monoclinic YCu2Sn2 [C2/m, No. 12] was studied in r²SCAN, where its unscreened free-carrier plasma energy ħω_p equals 4.93 eV, its minimum unscreened plasma energy over polarizations equals 4.00 eV, its lowest plasmon energy equals 13.61 eV, its solar absorptance at zero transmittance equals 43 %, its visible light transmission (VLT) through a 10 nm film equals 21 % and its hyperbolic spectral bandwidth Δ(ħω) equals 0.00 eV.
LaMg2Ni2 [I4/mmm] was studied in r²SCAN, where its DOS(EF) equals 0.59 per eV per atom.